Simulation summary

At the r2SCAN+D3(BJ)-ATM level, a neutral In-on-Ru antisite (next to 4 In, 6 Ru and 4 Zr) in Zr2Ru3In (P4/mmm) (24-atom cell) shows a density of states within about 0.4 eV of the Fermi level of 0.299 states/eV per atom.

At the r2SCAN meta-GGA level, the neutral point defect Vac_Al in Ag2 Al1 Ca1 S4 (I-42m, #121) (periodic cell with 32 atoms) shows a density of states within about 0.4 eV of the Fermi level of 0.323 states/eV per atom.

According to DFT-LDA, Ge1 Si5 Sn6 (Pm, #6) has a density of states within about 0.4 eV of the Fermi level of 0.067 states/eV per atom.

At the vdW-DF2 level, the point defect La_Ba in Ba1 Ga6 Ir1 (P4/mmm, #123) (1 out of 4) shows a density of states within about 0.4 eV of the Fermi level of 0.391 states/eV per atom.